First-principles data

near-interface oxygen vacancy in a-Al2O3/a-InGa3Zn2O8 (0.7 Å deep in the a-Al2O3 layer measured from interface 1, bonded to 3 Al) was studied in HSE06 hybrid DFT (remark: one site in one model), where its total spin moment in charge state +1 equals 1 μ_B, its d_min(Al–Al) across the vacancy, q = +1 equals 2.98 angstrom and its largest atomic Hirshfeld spin population, on Al, charge state +1 equals 0.31 μ_B.
Within transition-state theory on rev-vdW-DF2//r2SCAN+rVV10, the reaction MoCl5 → MoCl4* + Cl* on a-WO3 with 4.1 OH/nm² (W native oxide model) (supercell area 1.46 nm², p_gas = 10 Pa) (remark: this method missed its lab check on sticking probabilities; one patch of a glass that a learned potential made; the saddle may be that of another motion; with estimated vibrations) is found to have a log10 of the forward rate constant from the adsorbed state (s⁻¹) at 250 °C of 7.3.
Within LAK with a full core hole on r2SCAN geometries, an O atom (neighbours Ga at 1.85 Å (which has 4 O), Zn at 1.91 Å (4 O), In at 2.15 Å (6 O)) in amorphous oxide with a metal composition of In:Ga:Zn = 1:2:1 (melt-quench model no. 1, without defects, 1 eV smearing, energy calibration from the experimental ZnO peak position) (remark: not checked against measurements; a learned potential made the glass) is found to have an O K-edge σ_abs at peak 1 of 3 of 1.38 Mb, an oxygen K-edge photoabsorption cross section at peak 2 of 3 of 0.93 Mb and an oxygen K-edge X-ray absorption cross section at peak 3 of 3 of 0.37 Mb.
Within r2SCAN ΔSCF on r2SCAN+rVV10 geometries, an N atom (in a molecule with no bond to the surface; bonded to 2 H and C; accepting an H bond from O, donating an H bond to O) of intact adsorbed aniline on Si(100)(2×1) with 0.5 ML OH and 0.5 ML H paired on each dimer, with OH confined to one side of the row (coverage 0.85 × 10¹⁴ cm⁻²) is found to have a N 1s core-level binding energy (CLBE, from the surface's pre-adsorption vacuum level, aligned to one measured peak) of 404.35 eV.
Within B3LYP-D4/C-PCM, the second intermediate in the aqueous cleavage of the Si-N bond of Si(NH2)2-NH in the ring Si(NH2)2NH(SiH2NH) (a cluster model of silicon nitride) by HF with H3O⁺ (3 further explicit waters, etchant at 1 mol/L, its parts already together, associative path; at this point: adduct) is found to have an interatomic distance r(Si-N) for the bond to the departing group of 2.099 angstrom, a Si–F distance to the incoming group of 1.675 angstrom and an entering group–reaction centre–leaving group bond angle of 174 deg.
the aqueous cleavage of the Si-N bond of Si(NHSiH3)2(OH)-NHSiH3 (a cluster model of silicon nitride) by water (helped by NH4⁺) (3 additional explicit H₂O, etchant at 1 mol L⁻¹, alternative pathway (associative) rather than the lowest found) was studied in LC-ωPBE-D3(BJ)/SMD//B3LYP-D4 (remark: this method missed its lab check; ωB97M-V's Si-N barriers are far below those from measured etch rates), where its free energy of activation ΔG_act (25 °C, max. rise from reactants or any prior minimum) equals 96.4 kJ mol⁻¹.
Within r2SCAN+rVV10, a 4-layer stack of MoSe2 in AbA BaB AcA CaC stacking (sites lettered from the bottom, anions in capitals) is found to have a separation of the closest atomic planes of layers 1 and 2 (numbered bottom to top) of 3.255 angstrom, a separation of the closest atomic planes of layers 2 and 3 (numbered bottom to top) of 3.246 angstrom and a separation of the closest atomic planes of layers 3 and 4 (numbered bottom to top) of 3.255 angstrom.
Within r2SCAN meta-GGA, the coincidence interface of NiAl(110) with two sheets of graphene (matched at 9:20 surface cells, rotated by 30°, graphene strained by 0.8% and -1.2%) (remark: this method missed its lab check; an idealized interface) is found to have a work of adhesion (W_adh) of 0.08 J/m².
Within r2SCAN+rVV10, the reaction Si-O + HBr → Si-Br + H-O of one molecule with one Si-O bond in porous organosilicate glass (SiCOH) with a CH3:Si ratio of 2:3 (Si27C18O45H54 model) (in the pre-reactive complex for attack at Si in 4-fold O coordination, at a typical 1.61 Å bond to a leaving O that links 2 Si at an angle of 143°) (remark: the glass is a bond-switching model) is found to have a r(Si_attacked–O_leaving) of 1.60 angstrom, a d(Si–Br) between the attacked atom and the Br from the molecule of 3.90 angstrom, a d(Br_molecule–H_transferred) of 1.44 angstrom and a d(O_leaving–H_transferred) of 2.93 angstrom.
Within ωB97M-V/SMD//B3LYP-D4 with no outer waters, [La(OH)2(H2O)5]⁺(aq) (distorted pentagonal bipyramidal, singlet) is found to have a smallest WBI between La and coordinated OH⁻ of 0.49, a highest WBI among the La–OH bonds of 0.74, a smallest Wiberg bond order among the La–OH2 bonds of 0.19 and a highest WBI among the La–H2O bonds of 0.25.
Within RPBE//PBE0-D3(BJ), the gas-phase reaction AlH(CH3)Cl → Al(CH2)Cl + H2 (remark: not checked against measurements) is found to have a molar enthalpy of reaction at 298 K of 266.3 kJ mol⁻¹.
SiH2Cl2 adsorbed on bare β-Si3N4(0001) (coverage 0.67 per nm², intact) was studied in HSE06-D3//r2SCAN+rVV10 (remark: not checked against measurements; partly dissociated, with a bond stretched by over 18%; the surface is metastable, as it has a lower form; at best metastable, as a reacted form is lower in r2SCAN+rVV10), where its adsorption energy, negative when adsorption is favourable equals -3.75 eV.
Within GGA-PBEsol, the surface step with line direction [1-10] on the (110) plane of WSi2 (C11b structure, unreconstructed, one layer high, from the vicinal (1 1 -1) surface with terraces 7.8 Å wide, second lowest-energy edge termination in PBEsol at midway chemical potentials, whose least coordinated atom is Si with 5 neighbours, stoichiometric, for the W atom with 8 neighbours within 3.13 Å) is found to have a displacement Δz from the ideal bulk site along the outward normal of the vicinal surface of -0.14 angstrom, an average relative bond-length change Δd/d_bulk of -1.9 % and a centre of the occupied d band (εd − EF) of -2.47 eV.
BaPt2Ga2 [P21/c] (r2SCAN structure, axes b < c < a) was studied in PBEsol + Boltzmann transport with a constant mean free path (remark: the same calculation in r2SCAN missed its lab check; a component's sign depends on the scattering that is assumed; so anisotropic that a polycrystal's value can lie far from the mean), where its ordinary Hall coefficient R0 in the weak-field limit at 295 K, averaged over directions (negative for electron-like carriers) equals 4.66 ×10⁻¹⁰ m³/C.
Within binary-encounter-Bethe (BEB) theory on Hartree-Fock orbitals with an ωB97M-V threshold, gaseous InCp (name: (cyclopentadienyl)indium) (remark: not checked against measurements) is found to have a total electron-impact ionization cross section at 10 eV of 1.02 Å², a total electron-impact ionization cross section at 12 eV of 2.37 Å², a total electron-impact ionization cross section at 15 eV of 4.07 Å², a total electron-impact ionization cross section at 20 eV of 7.11 Å², a total electron-impact ionization cross section at 30 eV of 11.3 Å² and a total electron-impact ionization cross section at 50 eV of 14.8 Å².
Pd(111) with one Pd atom 2.3 Å below the surface replaced by Ge was studied in r2SCAN+rVV10 on rescaled rev-vdW-DF2 geometries (remark: the same calculation in rev-vdW-DF2 missed its lab check on pure metals), where its Ge_Pd defect formation energy with chemical potentials from solid Ge and solid Pd equals -1.82 eV and its energy of segregation from the corresponding site 4.5 Å deep to this site (negative if favorable) equals -0.06 eV.